Simulation summary

formula	space group	case	theory	remark	formation energy [eV]
CdSnBi2	I-42d	V_Cd⁰, 32-atom cell, from the pure elements	r²SCAN	-	0.80
BaPd6Si4	P-6m2	Si_i⁰, 33-atom cell, from the pure elements	GGA-PBEsol	-	2.18
Ti6AlAs2	P31m	Al_As⁰, 27-atom cell, from the pure elements	PET-OMAD-S (machine-learned potential)	-	2.28
Ba2AuTe2F2	P-4m2	neutral F vacancy (site 2 of 2), 28-atom cell, from the pure elements	r²SCAN	-	4.93
LaH2Cl	-	neutral La vacancy in a sheet, 72-atom cell, from the pure elements	WC	doubtful: it includes the strain energy of another functional's geometry	8.88
HfZrCTe	P6_3mc	V_Te⁰, 32-atom cell, from the pure elements	optB88-vdW	doubtful: it includes the strain energy of another functional's geometry	2.69
MgSc2Ge2	P4/mbm	V_Mg⁰, 30-atom cell, from the pure elements	PET-MAD-S 1.6 (machine-learned potential)	-	1.47
Be2Zn2STe3	P-4m2	neutral Te-on-Be antisite, 32-atom cell, from the pure elements	HSE	doubtful: it includes the strain energy of another functional's geometry	3.45
Sc5Si3	P63/mcm	neutral Sc vacancy (15-fold site), 32-atom cell, Si-rich	rVV10	doubtful: it includes the strain energy of another functional's geometry	2.16
RbCuMnTe2	Imm2	V_Mn⁰, 30-atom cell, from the pure elements	GGA-PBEsol	doubtful: it relaxed to a cell whose proportions differ from the given one's by over 8%	0.74
Mg2CdZn2Se5	I-4m2	neutral Se vacancy (next to 2 Cd and 2 Zn), 30-atom cell, from the pure elements	GGA-PBEsol	-	2.74
Cu3In7	Im-3m	In_Cu⁰, 40-atom cell, Cu-rich	GGA-PBEsol	-	0.84